First-principles data

Compound; Case; Theory; e²qQ/h for ⁶⁹Ga [MHz]; net unpaired spin inside the atomic Voronoi polyhedron [electrons]
gallium nitride; Cd_Ga–In_Ga pair, charge 0, spin 1/2, about Cs symmetry, nucleus: Ga with 4 N at 1.94 to 1.95 Å, 4.36 Å from the atom with the most spin, mean of 2 alike; r2SCAN on HSE06 geometries; 2.43; 0.000